| Crystal | System | Method | Remark | Result |
|---|---|---|---|---|
| Sn-substituted Si$_{3}$Ge (P-4m2, 3.12% of Ge atoms replaced, dopant density 3.8×10²⁰ cm⁻³) | ordered alloy, neutral dopants in a periodic supercell, undoped r2SCAN lattice parameters, without SOC | TASK on r²SCAN geometries | not checked against measurements | energy of the conduction valley at 0.33 of the way from Γ to Z relative to the band edge (undoped host) 0.254 eV; change on doping in the energy of the conduction valley at 0.33 of the way from Γ to Z relative to the band edge 0.006 eV |
| As-substituted Si$_{3}$Ge (P-4m2, 1.56% of Ge atoms replaced, dopant density 1.9×10²⁰ cm⁻³) | ordered alloy, neutral dopants in a periodic supercell, undoped r2SCAN lattice parameters, without SOC | r²SCAN | not checked against measurements | energy of the conduction valley at 0.33 of the way from Γ to Z relative to the band edge (undoped host) 0.189 eV; change on doping in the energy of the conduction valley at 0.33 of the way from Γ to Z relative to the band edge 0.018 eV |
| Si$_{3}$Ge:N (P-4m2, 12.5% of Ge sites, [N] = 1.5×10²¹ cm⁻³) | ordered alloy, periodic array of neutral dopants, at the undoped r2SCAN lattice, site symmetry m, no spin-orbit coupling | TASK on r²SCAN geometries | not checked against measurements; another form is close in energy, and other methods may prefer it | energy of the conduction valley at 0.33 of the way from Γ to Z relative to the band edge (undoped host) 0.254 eV |
| Si3Ge (P-4m2) with Al on 2.08% of the Si sites (7.5×10²⁰ cm⁻³) | ordered alloy, periodic array of neutral dopants, site beside 2 Si and 2 Ge, at the undoped r2SCAN lattice, site symmetry mm2, no spin-orbit coupling | LAK on r²SCAN geometries | not checked against measurements; another form is close in energy, and other methods may prefer it | energy of the conduction valley at 0.33 of the way from Γ to Z relative to the band edge (undoped host) 0.156 eV; change on doping in the energy of the conduction valley at 0.33 of the way from Γ to Z relative to the band edge 0.003 eV |